With r2SCAN with HSE06 band edges, we obtain for the TaIr/CdSe(000-1) metal-semiconductor junction (remark: this method failed its lab check) an electron injection barrier of 0.02 eV and a hole injection barrier of 1.39 eV. Calculations on Ni₃Se₂(01-12) deposited on B(11-20) with r2SCAN+rVV10 with HSE06 band edges (remark: this method failed a lab check: a barrier's change between two metals on one substrate) yield an electron injection barrier of 2.13 eV and a hole injection barrier of -0.08 eV. With r2SCAN with HSE06 band edges, we obtain for the GdB₆/Ge(110) metal-semiconductor junction (remark: this method failed its lab check; 4f levels left out) an electron injection barrier of 0.39 eV and a hole injection barrier of 0.26 eV. Calculations on the Nb₃Rh/CdS(10-10) metal-semiconductor junction with r2SCAN with HSE06 band edges (remark: this method failed its lab check) yield an electron injection barrier of -0.04 eV and a hole injection barrier of 2.20 eV. Calculations on Cr₂AlC(0001) deposited on MgB₇(011) with r2SCAN+rVV10 with HSE06 band edges (remark: this method failed a lab check: a barrier's change between two metals on one substrate) yield an electron injection barrier of 0.91 eV and a hole injection barrier of 1.24 eV. Calculations on the Ag₃Sn/GaN(000-1) metal-semiconductor junction with r2SCAN with HSE06 band edges (remark: this method failed its lab check) yield an electron injection barrier of 1.74 eV and a hole injection barrier of 1.41 eV. Calculations on Ta₂Ni(101) deposited on CaH₂(011) with r2SCAN+rVV10 with HSE06 band edges (remark: this method failed a lab check: a barrier's change between two metals on one substrate) yield an electron injection barrier of 0.84 eV and a hole injection barrier of 3.29 eV. With r2SCAN with HSE06 band edges, we obtain for the Nb₃In/O-terminated diamond(111) metal-semiconductor junction (remark: this method failed its lab check) an electron injection barrier of 3.57 eV and a hole injection barrier of 1.73 eV. With r2SCAN+rVV10 with HSE06 band edges, we obtain for 1L WSi₂N₄ contacted by W(111) (remark: this method failed a lab check: a barrier's change between two contacts, against spectra) an electron injection barrier of 0.444 eV and a hole injection barrier of 2.25 eV. With r2SCAN+rVV10 with HSE06 band edges, we obtain for La(111) on top of CaO(110) (rock salt structure) an electron injection barrier of 1.13 eV. Calculations on Tb(0001) deposited on AlSb(110) with r2SCAN+rVV10 with HSE06 band edges (remark: this method failed a lab check: a barrier's change between two metals on one substrate; 4f levels left out) yield an electron injection barrier of 0.73 eV and a hole injection barrier of 0.82 eV. With r2SCAN with HSE06 band edges, we obtain for the ZrB₂/AlN(000-1) metal-semiconductor junction (remark: this method failed its lab check) an electron injection barrier of 0.17 eV and a hole injection barrier of 5.44 eV. With r2SCAN+rVV10 with HSE06 band edges, we obtain for TaSi₂(0001) deposited on hexagonal MoTe₂(0001) (remark: this method failed a lab check: a barrier's change between two metals on one substrate) an electron injection barrier of 0.28 eV and a hole injection barrier of 0.93 eV. Calculations on PrMg(100) deposited on tetragonal BaTiO₃(100) with r2SCAN+rVV10 with HSE06 band edges (remark: this method failed a lab check: a barrier's change between two metals on one substrate; 4f levels left out) yield an electron injection barrier of 0.11 eV and a hole injection barrier of 3.17 eV. Calculations on CoAl(110) deposited on InGaN₂(100) [wurtzite (11-20)] with r2SCAN+rVV10 with HSE06 band edges (remark: this method failed a lab check: a barrier's change between two metals on one substrate) yield an electron injection barrier of -0.31 eV and a hole injection barrier of 1.90 eV. Calculations on a-Hf₀.₉Pr₀.₁O₁.₉₅ on a GaN substrate with r2SCAN with hybrid band edges (remark: a learned potential made the glass; this method failed a lab check: barrier for electrons; 4f levels left out) yield an electron tunneling barrier of 1.827 eV.